amorphous gallium-zinc oxide (1:2 Ga:Zn), Ga atom (neighbours O at 1.89, 1.96, 1.98 and 2.08 Å; H at 1.63 Å; nearest metal Ga at 2.96 Å; 1.63 Å from the defect) at an O vacancy with one H 3.9 Å away (charge -1; as H on metal; the missing O was bonded to 1 Ga and 3 Zn; the metals nearest to the vacant site are Zn at 1.5 Å, Zn at 1.6 Å, Zn at 1.8 Å, Zn at 2.0 Å and Zn at 3.3 Å) by r2SCAN (remark: such values missed their lab check; a learned potential made the glass; metals trap two of the electrons, and in HSE06 such forms are almost never as stable as charge +1) → ⁷¹Ga quadrupole coupling constant (C_Q) -25.6 MHz, asymmetry ηQ of the quadrupole coupling tensor 0.62
amorphous phase of In-Ga-Zn-O with 3:2:1 cation stoichiometry, Ga atom (bonded to 4 O; 3.45 Å from the defect) at interstitial H (charge -1; as H on metal; nearest metals Zn at 1.7 Å, In at 2.0 Å, Ga at 3.0 Å, In at 3.3 Å and Zn at 3.4 Å) by HSE06 on r2SCAN geometries (remark: such values missed their lab check; a learned potential made the glass; usually not the lowest form at this charge; includes a lasting rearrangement of the glass) → ⁷¹Ga quadrupole coupling constant (C_Q) -22.7 MHz
amorphous phase of In-Ga-Zn-O with 2:3:1 cation stoichiometry, Ga atom (bonded to 5 O; 2.96 Å from the defect) at interstitial H (charge +1; as a hydroxyl; nearest metals Ga at 2.3 Å, Zn at 2.5 Å, In at 2.6 Å, Ga at 3.0 Å and In at 3.2 Å) by r2SCAN (remark: such values missed their lab check; a learned potential made the glass) → ⁷¹Ga quadrupole coupling constant (C_Q) 31.4 MHz, asymmetry ηQ of the quadrupole coupling tensor 0.38
amorphous phase of In-Ga-Zn-O with 1:4:1 cation stoichiometry, Ga atom (bonded to 4 O; 3.30 Å from the defect) at interstitial H (charge -1; as a hydroxyl; nearest metals Ga at 2.4 Å, In at 2.4 Å, Ga at 2.5 Å, Zn at 2.6 Å and Ga at 2.7 Å) by r2SCAN (remark: such values missed their lab check; a learned potential made the glass; metals trap two of the electrons, and in HSE06 such forms are almost never as stable as charge +1; the sign means little, as η is near 1) → ⁷¹Ga quadrupole coupling constant (C_Q) 13.9 MHz, asymmetry ηQ of the quadrupole coupling tensor 0.99
amorphous phase of In-Ga-Zn-O with 1:1:2 cation stoichiometry, Ga atom (bonded to 5 O; to 4 O without the defect; 3.52 Å from the defect) at an O vacancy with one H 4.8 Å away (charge -1; as H on metal; the missing O was bonded to 1 In and 2 Zn; the metals nearest to the vacant site are In at 1.4 Å, Zn at 2.0 Å, Zn at 2.5 Å, Zn at 3.1 Å and Zn at 3.3 Å) by LAK on r2SCAN geometries (remark: such values missed their lab check; a learned potential made the glass; metals trap two of the electrons, and in HSE06 such forms are almost never as stable as charge +1) → ⁷¹Ga quadrupole coupling constant (C_Q) -11.4 MHz
amorphous gallium-zinc oxide (5:1 Ga:Zn), Ga atom (bonded to 4 O; 2.71 Å from the defect) at an O vacancy (charge +2; the missing O was bonded to 3 Ga; nearest metals Ga at 2.0 Å, Ga at 2.1 Å, Ga at 2.7 Å, Ga at 2.7 Å and Zn at 3.2 Å) by HSE06 on r2SCAN geometries (remark: such values missed their lab check; a learned potential made the glass) → ⁷¹Ga quadrupole coupling constant (C_Q) -28.4 MHz
amorphous In-Ga oxide (In:Ga = 2:1), Ga atom (bonded to 5 O; 3.49 Å from the defect) at interstitial H (charge -1; as a hydroxyl; nearest metals In at 2.6 Å, In at 2.8 Å, In at 2.8 Å, In at 2.8 Å and Ga at 2.8 Å) by r2SCAN (remark: such values missed their lab check; a learned potential made the glass; metals trap two of the electrons, and in HSE06 such forms are almost never as stable as charge +1; includes a lasting rearrangement of the glass) → ⁷¹Ga quadrupole coupling constant (C_Q) -22.4 MHz, asymmetry ηQ of the quadrupole coupling tensor 0.27
amorphous gallium-zinc oxide (1:1 Ga:Zn), Ga atom (bonded to 4 O at 1.80 to 1.86 Å), melt-quench model no. 6, without defects by HSE06 on r2SCAN geometries (remark: such values missed their lab check; a learned potential made the glass) → ⁷¹Ga quadrupole coupling constant (C_Q) -11.1 MHz
am-Ga2O3, Ga atom (bonded to 4 O; 3.29 Å from the defect) (the lower in coupling of 2 such) at interstitial H (charge -1; as H on metal; nearest metals Ga at 1.6 Å, Ga at 1.8 Å, Ga at 3.3 Å, Ga at 3.3 Å and Ga at 3.4 Å) by HSE06 on r2SCAN geometries (remark: such values missed their lab check; a learned potential made the glass; usually not the lowest form at this charge; the sign means little, as η is near 1) → ⁷¹Ga quadrupole coupling constant (C_Q) 13.4 MHz
amorphous phase of In-Ga-Zn-O with 1:3:2 cation stoichiometry, Ga atom (bonded to 4 O; 3.90 Å from the defect) at interstitial H (charge +1; as a hydroxyl; nearest metals Ga at 2.5 Å, Ga at 2.5 Å, Ga at 3.3 Å, Zn at 3.4 Å and Ga at 3.5 Å) by HSE06 on r2SCAN geometries (remark: such values missed their lab check; a learned potential made the glass; the sign means little, as η is near 1) → ⁷¹Ga quadrupole coupling constant (C_Q) 21.0 MHz
amorphous phase of In-Ga-Zn-O with 5:1:6 cation stoichiometry, Ga atom (bonded to 4 O at 1.82 to 1.88 Å), melt-quench model no. 6, without defects by HSE06 on r2SCAN geometries (remark: such values missed their lab check; a learned potential made the glass) → ⁷¹Ga quadrupole coupling constant (C_Q) -9.7 MHz
amorphous In-Ga-Zn oxide (In:Ga:Zn = 1:2:1), Ga atom (bonded to 5 O; 3.74 Å from the defect) at interstitial H (charge -1; as H on metal; nearest metals Ga at 1.6 Å, Ga at 2.7 Å, Zn at 2.7 Å, Zn at 3.0 Å and Zn at 3.3 Å) by HSE06 on r2SCAN geometries (remark: such values missed their lab check; a learned potential made the glass; usually not the lowest form at this charge) → ⁷¹Ga quadrupole coupling constant (C_Q) 18.2 MHz
amorphous phase of In-Ga-Zn-O with 3:1:1 cation stoichiometry, Ga atom (bonded to 4 O; 3.55 Å from the defect) at interstitial H (charge -1; as a hydroxyl; nearest metals In at 2.7 Å, In at 2.7 Å, In at 2.7 Å, In at 2.8 Å and Ga at 3.1 Å) by LAK on r2SCAN geometries (remark: such values missed their lab check; a learned potential made the glass; metals trap two of the electrons, and in HSE06 such forms are almost never as stable as charge +1; includes a lasting rearrangement of the glass; the sign means little, as η is near 1) → ⁷¹Ga quadrupole coupling constant (C_Q) 11.4 MHz
amorphous gallium-zinc oxide (2:1 Ga:Zn), Ga atom (bonded to 4 O; 3.61 Å from the defect) at interstitial H (charge +1; as a hydroxyl; nearest metals Ga at 2.3 Å, Zn at 2.6 Å, Zn at 2.6 Å, Ga at 3.0 Å and Zn at 3.3 Å) by r2SCAN (remark: such values missed their lab check; a learned potential made the glass) → ⁷¹Ga quadrupole coupling constant (C_Q) -19.0 MHz, asymmetry ηQ of the quadrupole coupling tensor 0.62
amorphous phase of In-Ga-Zn-O with 2:1:1 cation stoichiometry, Ga atom (bonded to 4 O; 3.10 Å from the defect) at interstitial H (charge +1; as a hydroxyl; nearest metals Ga at 2.3 Å, In at 2.6 Å, In at 2.8 Å, Ga at 3.1 Å and In at 3.2 Å) by HSE06 on r2SCAN geometries (remark: such values missed their lab check; a learned potential made the glass; includes a lasting rearrangement of the glass) → ⁷¹Ga quadrupole coupling constant (C_Q) -10.2 MHz
amorphous InGaZnO4 generated with a cooling rate of 3 K/ps, Ga atom (bonded to 5 O at 1.85 to 2.03 Å) (the lower in coupling of 2 such), melt-quench model no. 6, without defects by r2SCAN (remark: such values missed their lab check; a learned potential made the glass) → ⁷¹Ga quadrupole coupling constant (C_Q) -17.2 MHz, asymmetry ηQ of the quadrupole coupling tensor 0.64
amorphous indium-gallium oxide (1:2 In:Ga), Ga atom (bonded to 5 O; 2.41 Å from the defect) at an O vacancy (charge +2; the missing O was bonded to 2 In and 2 Ga; nearest metals In at 2.0 Å, Ga at 2.3 Å, Ga at 2.4 Å, In at 2.5 Å and In at 3.5 Å) by LAK on r2SCAN geometries (remark: such values missed their lab check; a learned potential made the glass) → ⁷¹Ga quadrupole coupling constant (C_Q) 17.5 MHz
amorphous indium-gallium oxide (1:1 In:Ga), Ga atom (neighbours O at 1.83, 1.85 and 1.89 Å; H at 1.65 Å; nearest metal Ga at 3.19 Å; 1.64 Å from the defect) at an O vacancy holding one H (charge +1; as H on metal; the missing O was bonded to 1 In and 2 Ga; nearest metals Ga at 1.6 Å, In at 2.2 Å, Ga at 2.8 Å, In at 3.4 Å and Ga at 3.6 Å) by LAK on r2SCAN geometries (remark: such values missed their lab check; a learned potential made the glass; includes a lasting rearrangement of the glass) → ⁷¹Ga quadrupole coupling constant (C_Q) 12.0 MHz, asymmetry ηQ of the quadrupole coupling tensor 0.28
amorphous indium-gallium oxide (1:5 In:Ga), Ga atom (bonded to 4 O; 3.35 Å from the defect) at interstitial H (charge -1; as H on metal; nearest metals Ga at 1.5 Å, Ga at 2.7 Å, Ga at 2.9 Å, In at 3.2 Å and Ga at 3.3 Å) by LAK on r2SCAN geometries (remark: such values missed their lab check; a learned potential made the glass; usually not the lowest form at this charge; includes a lasting rearrangement of the glass) → ⁷¹Ga quadrupole coupling constant (C_Q) 33.9 MHz
amorphous phase of In-Ga-Zn-O with 4:1:1 cation stoichiometry, Ga atom (bonded to 4 O; 3.76 Å from the defect) at an O vacancy holding two H (charge 0; as two H on metals; the missing O was bonded to 3 In and 1 Zn; nearest metals In at 2.2 Å, Zn at 2.2 Å, In at 2.3 Å, In at 2.5 Å and Ga at 3.2 Å) by LAK on r2SCAN geometries (remark: such values missed their lab check; a learned potential made the glass) → ⁷¹Ga quadrupole coupling constant (C_Q) 21.4 MHz
amorphous phase of In-Ga-Zn-O with 2:1:2 cation stoichiometry, Ga atom (bonded to 4 O at 1.80 to 1.89 Å) (the 3rd highest in coupling of 3 such), melt-quench model no. 6, without defects by r2SCAN (remark: such values missed their lab check; a learned potential made the glass) → ⁷¹Ga quadrupole coupling constant (C_Q) 10.4 MHz, asymmetry ηQ of the quadrupole coupling tensor 0.83